HSE06 gives the Bi(Ti) defect in Ti2AlC MAX phase (1 in 16) an energy of substitution of 5.64 eV.
HSE06 predicts that PdS (palladium sulfide) (P42/mmc) has a calculated maximum bandgap in the neighbourhood of the Fermi energy of 1.068 eV and a calculated E_gap (HOMO-LUMO) of 1.068 eV. As measured, PdS (P42/m) has a band gap of 1.6 eV.
EAM (force field) gives intermetallic TiFe3Al2 (P4/mmm) a second-order elastic constant C44 of 65.18 GPa, a ν_VRH of 0.319, a speed of sound (longitudinal, polycrystalline) of 4.983 km/s, an aggregate shear-wave velocity V_S of 2.568 km/s and an elastic-constant Debye temperature T_D of 357.4 K.
MS1 gives a sheet of AsP (P21/m) (4 layers) an electron affinity of 4.33 eV.
HISS gives the (001) IrPTe surface (P213) (6.0 Å film) a calculated direct gap E_g,dir of 1.203 eV.
PBEsol gives the Lu(Y) defect in 2H delafossite YCuO2 (1 in 8) a calculated maximum bandgap in the neighbourhood of the Fermi energy of 2.622 eV and a calculated E_gap (HOMO-LUMO) of 2.622 eV. As measured, undoped YCuO2 (phase not stated) has an optical gap of 3.5 eV.
rVV10 predicts that a sheet of MnS5F (P1) (2 layers) has a cleavage energy E_cl of 0.39 J/m2.
PBEsol predicts that CaSnZn2O4 (calcium tin zinc oxide) (Pmm2) has a ΔH_f of -1.70 eV atom⁻¹.
PET-MAD-S 1.6 (machine-learned potential) predicts that the (11-20) surface of SrMgCu2Ga2 (P-3m1) (8.5 Å film) has a surface formation energy of 1.00 J/m2.
PBEsol+DMFT gives the (100) intermetallic Fe3Ni7 surface (C2/m) (12.4 Å film) a largest lasting magnetic moment of any d shell in the paramagnetic regime of 2.824 μB and a largest equal-time local magnetic moment of any d shell of 2.940 μB.
r2SCAN+D3(BJ) gives the Cu(Mo) defect in Chevrel-phase Mo3Se4 (1 in 12) a calculated E_gap (HOMO-LUMO) of 0.000 eV.
PBEsol+D3 predicts that the Ag(Hg) defect in Mg2HgSe3 (magnesium mercury selenide) (Cc) (1 in 6) (remark: doubtful: it includes the strain energy of another functional's geometry) has an energy of substitution of 1.37 eV.
PBEsol gives intermetallic YZn2Ga2 (I4/mmm) a density of states N(E) averaged over approximately E_F ± 0.2 eV of 0.231 states/eV per atom.
r2SCAN predicts that the Ni(Pd) defect (site 3 of 7) in intermetallic Pd13Cu3 (Amm2) (1 in 26) has a lattice parameter along the a axis of 7.712 Å, a b of 7.642 Å, a unit cell dimension c of 7.732 Å, a ⟨d_NN⟩ (dopant site, 12-fold coordination) of 2.679 Å and a volumetric strain based on volume per atom of -0.760 %.
LDA predicts that the Cd(In) defect (4-fold site) in MgZnIn4O8 (magnesium zinc indium oxide) (R3m) (12.5% Cd) has a cell spin magnetic moment of 1 μB and a highest spin magnetic moment among all atomic sites of 0.145 μB.
SevenNet-0 (machine-learned potential) predicts that As substituting for Se in Hg3Se2Cl2 (I213) (1 in 8) has an energy of substitution of 0.40 eV.
r2SCAN+rVV10 gives the Cr(Sn) defect in Ba4PbSn3O12 (barium lead tin oxide) (Im-3m) (1 in 6) a cell spin magnetic moment of 2 μB and a highest spin magnetic moment among all atomic sites of 1.869 μB.
r2SCAN gives the As(N) defect (site 2 of 3) in In2Ga3N5 (indium gallium nitride) (I-4m2) (1 in 25) a lattice parameter along the a axis of 3.336 Å, a unit cell dimension c of 23.90 Å, a ⟨d_NN⟩ (dopant site, 4-fold coordination) of 2.382 Å and a volumetric strain based on volume per atom of 2.739 %.
PBEsol gives the neutral Pd(Se) defect in K2Pd3Se4 (potassium palladium selenide) (Fddd) (36-atom cell, from the pure elements) a defect formation enthalpy ΔH_f of 2.16 eV.
r2SCAN gives the (100) intermetallic AgIn4 surface (I4/m) (10.3 Å film) a vacuum work function of 4.15 eV.
r2SCAN predicts that Ga3Al2As3Sb2 (Cm) has a ΔH_f of -0.40 eV atom⁻¹.
HSE12 predicts that the (100) surface of ZrSnS4 (P21) (18.7 Å film) has a calculated band gap E_g of 1.63 eV.
HSE06+D3(BJ) predicts that Cd2Sn4Zn2O7N (P1) (close pair) has a calculated maximum bandgap in the neighbourhood of the Fermi energy of 1.359 eV and a calculated E_gap (HOMO-LUMO) of 1.359 eV.
r2SCAN predicts that the neutral Va(Ta) defect in TaTi3C4 (tantalum titanium carbide) (Cmmm) (48-atom cell) has a density of states N(E) averaged over approximately E_F ± 0.4 eV of 0.210 states/eV per atom.